tetragonal AgRhCa<sub>2</sub> in P4/mmm by r²SCAN → average atomic basin volume of calcium from Bader analysis 13.7 Å³, average atomic basin volume of rhodium from Bader analysis 31.5 Å³, average atomic basin volume of silver from Bader analysis 28.9 Å³
monoclinic C<sub>6</sub>H<sub>5</sub>ClN<sub>2</sub>O in P2<sub>1</sub>/c by r2SCAN+rVV10 → average atomic basin volume of carbon from Bader analysis 8.8 Å³, average atomic basin volume of hydrogen from Bader analysis 5.2 Å³, average atomic basin volume of oxygen from Bader analysis 18.4 Å³, average atomic basin volume of nitrogen from Bader analysis 15.4 Å³, average atomic basin volume of chlorine from Bader analysis 28.7 Å³
orthorhombic Au<sub>3</sub>La<sub>2</sub>Si in Fmmm by r²SCAN → average atomic basin volume of lanthanum from Bader analysis 21.7 Å³, average atomic basin volume of gold from Bader analysis 26.4 Å³, average atomic basin volume of silicon from Bader analysis 20.7 Å³
tetragonal Rh<sub>4</sub>YP<sub>2</sub> in P4<sub>2</sub>/mnm by r²SCAN → average atomic basin volume of yttrium from Bader analysis 13.9 Å³, average atomic basin volume of rhodium from Bader analysis 15.7 Å³, average atomic basin volume of phosphorus from Bader analysis 14.2 Å³
monoclinic Zr<sub>3</sub>K<sub>2</sub>Cl<sub>9</sub> in C2/m by r2SCAN+rVV10 → average atomic basin volume of potassium from Bader analysis 21.8 Å³, average atomic basin volume of zirconium from Bader analysis 15.7 Å³, average atomic basin volume of chlorine from Bader analysis 31.1 Å³
Zn(AsF6)F in Imma by r²SCAN → average atomic basin volume of zinc from Bader analysis 8.9 Å³, average atomic basin volume of arsenic from Bader analysis 5.0 Å³, average atomic basin volume of fluorine from Bader analysis 14.6 Å³
rhombohedral AuPd<sub>2</sub>NiBa<sub>6</sub> in R3 by r²SCAN → average atomic basin volume of barium from Bader analysis 37.9 Å³, average atomic basin volume of nickel from Bader analysis 39.5 Å³, average atomic basin volume of palladium from Bader analysis 44.3 Å³, average atomic basin volume of gold from Bader analysis 46.5 Å³
tetragonal Cu<sub>3</sub>PdLa<sub>2</sub>Sb<sub>4</sub> in P-4m2 by r²SCAN → average atomic basin volume of lanthanum from Bader analysis 23.4 Å³, average atomic basin volume of palladium from Bader analysis 20.8 Å³, average atomic basin volume of copper from Bader analysis 15.6 Å³, average atomic basin volume of antimony from Bader analysis 26.8 Å³